DFT results

Sr2Rh4GeAs3 (P-4m2) by r2SCAN => ε1 at 633 nm -3.5, imaginary dielectric function ε2(633 nm) 11